Simulation summary

TaV2W2Si10 in #139
functional: r2SCAN+SOC
formation energy: -0.3 eV/atom

Zr2TiSnTe8 in #10, 2D sheet, 1-layer
functional: TM
remark: doubtful: it includes the strain energy of another functional's geometry
formation energy: -0.6 eV/atom

LuGaO3 in #167
functional: DFT-r2SCAN
formation energy: -2.9 eV/atom

Mn4Fe3CoAl4 in I4mm
functional: DFT-r2SCAN
remark: doubtful: the cell isn't fully relaxed
formation energy: -0.2 eV/atom

Ag3Cu7 in #166
functional: r2SCAN+SOC
remark: doubtful: it includes the strain energy of another functional's geometry
formation energy: 0.1 eV/atom

La4Te2SeS in #10
functional: DFT-HSE06
formation energy: -2.1 eV/atom

Ga6PSb3As2 in #5
functional: r2SCAN+D4
remark: doubtful: it includes the strain energy of another functional's geometry
formation energy: -0.3 eV/atom

Ta2W3Mo4 in #164
functional: PET-OMat-S (machine-learned potential)
formation energy: -0.1 eV/atom

LiPoO2Br in #11
functional: DFT-HSE06
formation energy: -1.3 eV/atom

CdZn5Se4S2 in P31m
functional: DFT-PBEsol
formation energy: -0.7 eV/atom

Ti3MoAl2 in #164
functional: r2SCAN+rVV10
formation energy: -0.4 eV/atom

ordered Sr4As0.5P2.5 in #82
functional: PET-MAD-S 1.6 (machine-learned potential)
formation energy: -1.3 eV/atom

ordered CdS0.5Se0.5 in #59
functional: SevenNet-l3i5 (machine-learned potential)
formation energy: -0.5 eV/atom

PbTe3 in #129
functional: PET-OMAD-S (machine-learned potential)
formation energy: -0.1 eV/atom

La2CuPd5Al in Cm
functional: PET-OMat-S (machine-learned potential)
formation energy: -0.7 eV/atom

TiRu3P2 in #26
functional: DFT-HSE06
remark: doubtful: it includes the strain energy of another functional's geometry
formation energy: -1.0 eV/atom